First-principles data

| crystal | system | method | remark | kr,H/kr,D at 125 °C | kr,H/kr,D at 400 °C |
|---|---|---|---|---|---|
| V_N near the interface of coherently strained Al0.25Ga0.75N on GaN(0001) | 6.2 Å into the GaN from interface 2, the N face, (000-1), of GaN against Al0.25Ga0.75N, total charge +2, reaction: H in the N vacancy → the vacancy + H on a nearby anion | r2SCAN + harmonic transition-state theory | one path at one site in one model; the products have a lower arrangement; only H's modes are counted; no tunnelling; not checked against measurements | 4.0 | 2.4 |
| O vacancy near the amorphous SiO2/β-Ga2O3(-201) interface | 6.1 Å into the β-Ga2O3 from interface 1, total charge 0, reaction: the O vacancy + H2 → 2 H on its cations | r2SCAN + harmonic transition-state theory | one path at one site in one model; the H2 is bound to the site; only H's modes are counted, with one too many at the saddle; no tunnelling; not checked against measurements | 1.0 | 0.9 |
| SiO2/Si0.75Ge0.25(110) interface with the Si0.75Ge0.25 strained to Si | Si dangling bond (backed by three Si, a centre of the Pb family) near the interface, 0.9 Å into the Si0.75Ge0.25 from interface 1, total charge +1, reaction: Si-H → bare Si + H in a nearby bond | r2SCAN + harmonic transition-state theory | one path at one site in one model; only H's modes are counted; no tunnelling; the same calculation in HSE06 missed its lab check | 1.9 | 1.6 |
| threefold-coordinated Ge with two Si and one Ge neighbours and an unpaired dangling bond, near SiO2 on relaxed Si0.25Ge0.75(001) | 0.9 Å into the Si0.25Ge0.75 from interface 1, total charge 0, reaction: Ge• + H2O → Ge-OH + H | r2SCAN + harmonic transition-state theory | one path at one site in one model; the released atom ends up bonded, not free; the products have a lower arrangement; only H's modes are counted; no tunnelling; not checked against measurements | 2.2 | 1.7 |
| normal near-interfacial Ge-Ge bond in a nitrided-GeO2-on-Ge structure ((001) orientation) | 1.1 Å into the Ge from interface 2, total charge 0, reaction: among the atoms of Ge-Ge + NH3, a step that breaks Ge-N, Ge-Ge and N-H and forms Ge-H, Ge-H, Ge-O and Ge-N | r2SCAN + harmonic transition-state theory | one path at one site in one model; a more direct path may be much lower; an end point may not be fully relaxed; more than one step, with one saddle converged; only H's modes are counted; no tunnelling; not checked against measurements | 1.8 | 1.6 |
| Si dangling bond with two Si and one O back bonds near the Si(001)/HfO2 interface | 0.4 Å into the Si from interface 1, the upper (001) face of Si against HfO2, total charge 0, reaction: Si• + NH3 → Si-NH2 + H | r2SCAN + harmonic transition-state theory | one path at one site in one model; the bonds that change differ from those named; the released atom ends up bonded, not free; the products have a lower arrangement; only H's modes are counted; no tunnelling; not checked against measurements | 2.1 | 1.7 |
| O vacancy close to the Si(001)/SiO2 interface | 0.1 Å into the Si from interface 1, total charge +1, reaction: Si-H-Si → Si-Si + H on a nearby anion | r2SCAN + harmonic transition-state theory | one path at one site in one model; more than one step, with one saddle converged; the products have a lower arrangement; only H's modes are counted; no tunnelling; not checked against measurements | 5.8 | 2.9 |